Computed values

A Ga atom (neighbours O at 1.81, 1.84 and 1.91 Å; H at 1.54 Å; nearest metal Zn at 3.03 Å; 1.54 Å from the defect) at an O vacancy holding one H (charge +1; as H on metal; the missing O was bonded to 2 Ga and 1 Zn; nearest metals Ga at 2.1 Å, Zn at 2.4 Å, Ga at 2.5 Å, Ga at 2.6 Å and Zn at 3.2 Å) in amorphous Ga-Zn oxide (Ga:Zn = 2:1) was studied in LAK ΔSCF on r2SCAN geometries (remark: not checked against measurements; a learned potential made the glass; without the cell's charged background, about 0.2 eV higher per unit of positive charge), where its core-level Ga 2p binding-energy shift (relative to its element's mean in the defect-free film) equals 0.05 eV.